Calculated properties

Compound & Space group & Case & Theory & Remark & Formation energy [eV per atom] & lab value \\
\hline
CdZnO2 & P3m1 & - & GGA-PBE & - & -1.18 & - \\
YSc2GaN4 & I4/mmm & - & PET-OMAD-S (machine-learned potential) & - & -1.45 & - \\
MgYLuO4 & I4mm & - & SevenNet-l3i5 (machine-learned potential) & - & -3.07 & - \\
InGa2AlSb4 & P1 & P1 order with 56% unlike pairs & MACE-MPA-0 (machine-learned potential) & - & -0.15 & - \\
Ge9C & Cm & - & PET-MAD-S 1.6 (machine-learned potential) & - & 0.22 & - \\
Mo3Ni3Ge2Si & P-6 & - & LAK & doubtful: it includes the strain energy of another functional's geometry & -0.18 & - \\
copper antimony disulfide & Pnma & - & PET-OMAD-S+D3(BJ) (machine-learned potential) & - & -0.37 & formation enthalpy -119 kJ/mol (298 K, EMF) \\
C15 NaPt2 & - & - & PET-OMat-S (machine-learned potential) & - & -0.35 & - \\
PbHgS2 & I4/mcm & - & r2SCAN+rVV10 & - & -0.38 & - \\
VO2 & P-3m1 & - & DFT-LDA & doubtful: it includes the strain energy of another functional's geometry & -2.51 & V2O4 (α, P21/c): formation enthalpy -341.1 kcal/mol (298 K) \\
Ba2SrZr3O9 & Amm2 & - & r²SCAN & doubtful: it includes the strain energy of another functional's geometry & -3.63 & - \\
FePO3 & R3m & - & RPBE & doubtful: it includes the strain energy of another functional's geometry & -1.17 & - \\